MACE-MPA-0 (machine-learned potential) predicts that NiPd₃Ge₄ (No. 9) has an enthalpy of formation of -0.40 eV/atom.
GGA-PBEsol gives the (001) surface of V11Co (Immm) (6.1 Å film) an E_surf of 3.04 J/m2.
GGA-PBEsol gives a Mo_Rh× center (next to 2 Mo and 10 Rh) in MoRh₇ (No. 225) (Rh-rich environment, 32 atoms per supercell) an energy of formation of 0.43 eV.
PET-OMAD-S (machine-learned potential) gives ordered Ga₀.₅Al₀.₃₇₅In₀.₁₂₅As₀.₅Sb₀.₅ (No. 8) a longitudinal wave velocity of the polycrystalline aggregate of 4.072 km s⁻¹, a S-wave velocity of the polycrystalline material of 2.220 km s⁻¹ and a Debye temperature (elastic) of 245.9 K.
HSE gives an O_S center in TiS (titanium(II) sulfide) (No. 187) (sublattice concentration 1/18) (remark: doubtful: it includes the strain energy of another functional's geometry) a substitutional energy of -0.46 eV.
MACE-MPA-0 (machine-learned potential) gives a Hᵢ× center in Sn₃Ge₃Se₂Te₄ (No. 1) (relative to the pure elements, supercell of 24 atoms) (remark: doubtful: it includes the strain energy of another functional's geometry) an energy of formation of 0.88 eV.
HISS predicts that TiMo₂S₅Se (No. 8) has a computed minimum vertical band gap of 0.671 eV.
PET-MAD-S 1.6 (machine-learned potential) gives BeCd₃Te₃Se (No. 160) a B0 of 44 GPa.
HSE06@PBE predicts that a nanosheet of HfSn₂S₆ (No. 12) (2 monolayers) has a computed Eg of 1.88 eV.
r2SCAN+rVV10 predicts that LaPtPdIn (P-6m2) has a density of states within about 0.4 eV of the Fermi energy of 0.458 states/eV per atom.
DFT-LDA predicts that As substituting for Ge (site 1 of 3) in SiGe (P-6m2) (1 in 24) (remark: doubtful) has a cell spin magnetic moment of 0.348 Bohr magnetons and a maximum atom-resolved spin moment of 0.029 Bohr magnetons.
HSE predicts that Ti substituting for Hf (site 1 of 3) in Hf5N4 (R-3m) (1 in 20) has a density of states within about 0.4 eV of the Fermi energy of 0.363 states/eV per atom.
HSE predicts that Nb substituting for Ti in Ti3Cr2Si3 (P63/mcm) (1 in 12) has a density of states within about 0.4 eV of the Fermi energy of 0.446 states/eV per atom.
DFT-LDA predicts that the RhNbO₄(010) surface (No. 13) (film 17.1 angstroms in thickness) has a conduction band minimum below the vacuum level of 6.24 eV.
rVV10 gives Bi₂In₂Sb₂Te₉ (No. 8) a density of states within about 0.4 eV of the Fermi energy of 0.308 states/eV per atom.
GGA-PBEsol gives the InBP₂(112̄0) surface (No. 160) (film 5.4 angstroms in thickness) a workfunction of 4.89 eV.
HSE gives the Mg₄PtSi₂(112̄0) surface (No. 166) (film 6.6 angstroms in thickness) a computed Eg of 0.00 eV.
r2SCAN-L predicts that La₂Ni₂Ga (No. 65) has a density of states within about 0.2 eV of the Fermi energy of 0.705 states/eV per atom.
PBEsol+D3 predicts that a (010) film of MgCdHgS3 (about 8 Å thick ({100} on the underlying tetragonal axes), with Te for the outermost S) has a conduction band minimum below the vacuum level of 4.01 eV.
PET-OMat-S (machine-learned potential) gives ordered FeIn₁.₅Ga₀.₅Se₄ (No. 5) a B0 of 29 GPa.
HSE predicts that the Pt₃Al₂(0001) surface (No. 194) (film 19.4 angstroms in thickness) (remark: doubtful: it includes the strain energy of another functional's geometry) has an E_surf of 1.15 J/m2.
HSE gives a neutral F interstitial in Cs5Br3I2 (C2/m) (30-atom cell, from the pure elements) (remark: doubtful: it includes the strain energy of another functional's geometry) an energy of formation of -0.46 eV.
GGA-PBEsol gives a B_C center (site 2 of 4) in Hf₅Ti₂C₇ (No. 2) (sublattice concentration 1/14) a density of states within about 0.4 eV of the Fermi energy of 0.175 states/eV per atom.
GGA-PBEsol predicts that the BaRh₂Ge₂(101) surface (No. 139) (film 11.8 angstroms in thickness) has a density of states within about 0.2 eV of the Fermi energy of 0.682 states/eV per atom.